Crystal, Space group, System, Theory, Remark, Result
Zn₅AlV₄, "P1, #1", -, HISS, doubtful: the cell and its end members may not have kept one structure, energy of mixing from V2Al3 and V2Zn3 in the C2/m structure 94.21 meV/atom
Nb5Mo, Cmmm, -2.4% uniaxial strain along [010], MACE-MPA-0 (machine-learned potential), -, "energy relative to the unstrained cell 1.012 meV/atom; uniaxial stress, positive in tension -1.046 GPa"
ordered Sn₀.₃₇₅Si₀.₁₂₅Ge₀.₅, "Cm, #8", -1.5% uniaxial strain parallel to [001], GGA-PBEsol, -, "density of states within about 0.2 eV of the Fermi level 0.120 states/eV per atom; energy relative to the unstrained cell 1.436 meV/atom; uniaxial stress, positive in tension -1.106 GPa"
LaRh2Zn3, P6/mmm, -1% uniaxial strain along [1-100], GGA-PBEsol, -, volume 17.0 Å³/atom
SnBaS₃, "R-3c, #167", -, HSE, -, calculated smallest direct gap 0.832 eV
InSc₃Cd₂O₈, "R-3m, #166", -, MN15-L, -, calculated smallest direct gap 3.079 eV
Sr₂OIBr, "Ima2, #46", -, r²SCAN, -, static dielectric constant 10.7
RhIrBaO₆, "P312, #149", +0.5% uniaxial strain parallel to [0001], r²SCAN, -, lattice constant a 5.270 Å; lattice constant c 5.594 Å; density 6.521 g/cm³; mean distance to the nearest neighbour 2.018 Å; shortest distance from Ir to its first shell of neighbours 1.928 Å; longest distance from Ir to its first shell of neighbours 1.928 Å